Simulation summary

Compound & Symmetry & System & Functional & Remark & Result \\
\hline
Sc$_4$Te$_5$S & No. 12 & - & r2SCAN+rVV10 & - & F$_{vib}$(50 K) 26 meV/atom; F$_{vib}$(100 K) 21 meV/atom; F$_{vib}$(200 K) -2 meV/atom; F$_{vib}$(298 K) -36 meV/atom; F$_{vib}$(600 K) -185 meV/atom; F$_{vib}$(1000 K) -441 meV/atom \\
α-Ca(BH$_4$)$_2$ & No. 70 & holes & HSE06 with spin–orbit coupling & - & Seebeck coefficient at 300 K and a carrier concentration of 1e+18 cm⁻³ 598 μV/K; Seebeck coefficient at 300 K and a carrier concentration of 1e+19 cm⁻³ 402 μV/K; Seebeck coefficient at 300 K and a carrier concentration of 1e+20 cm⁻³ 226 μV/K; Seebeck coefficient at 300 K and a carrier concentration of 1e+21 cm⁻³ 90 μV/K \\
NbNiIn & No. 216 & T = 600 K & DFT (r2SCAN) & - & lattice component of thermal conductivity (κ$_l$) 7.4 W/m·K; phonon thermal conductivity of the isotopically pure crystal 7.4 W/m·K; phonon thermal conductivity κ$_{ph}$ in grains of size 100 nm 5.2 W/m·K; phonon thermal diffusivity 3.2 mm²/s; volumetric heat capacity at constant volume 2.31 MJ/(m³ K); heat-capacity-weighted anharmonic linewidth (% of frequency) 1.7 \\
YPd3S4 & Pm-3n & - & DFT (r2SCAN) & - & dimensionless electron–phonon coupling (EPC) strength λ 0.61; relative contribution of the three lowest phonon branches to λ 13 %; critical temperature for superconductivity 2.3 K; superconducting Tc from anisotropic theory 2.3 K; critical temperature T$_c$ estimated with McMillan's equation 2.6 K; superconducting transition temperature from the Allen–Dynes formula 2.7 K \\
HfZrO$_4$ & No. 4 & O 1s core electrons, reference: IrO2, in space group 136 & DFT (r2SCAN) & - & binding energy with respect to the top of the valence band 527.95 eV; binding energy shift ΔE$_B$ -2.05 eV; core-level shift excluding final-state screening -3.61 eV; final-state contribution to the core-level shift 1.56 eV \\
CaAgInF$_6$ & No. 102 & holes & HSE06 with spin–orbit coupling & - & maximum PF/τ at 300 K 24 ×10¹⁰ W/(m K² s); maximum PF/τ at 600 K 22 ×10¹⁰ W/(m K² s); maximum PF/τ at 900 K 18 ×10¹⁰ W/(m K² s) \\
AgSb$_2$F$_{11}$ & No. 140 & - & DFT (r2SCAN) & has imaginary modes & max. polar LO freq. 709 cm^-1 \\
Na$_2$ZnPt$_2$O$_6$ & No. 12 & - & DFT (r2SCAN) & - & √⟨u_a²⟩ of Pt at 298 K 0.052 Å; rms vibrational amplitude of Pt in the b direction at 298 K 0.054 Å; r.m.s. amplitude of thermal vibration of Pt along the c-axis at T = 298 K 0.069 Å; √⟨u_a²⟩ of O at 298 K 0.073 Å; rms vibrational amplitude of O in the b direction at 298 K 0.075 Å; r.m.s. amplitude of thermal vibration of O along the c-axis at T = 298 K 0.082 Å \\